Calculated properties

crystal; case; theory; largest Cl-Ta-N angle [degrees]
gaseous TaCl4(NSi2H6); name: tetrachloro(disilylamido)tantalum; ωB97X-D3(BJ); 114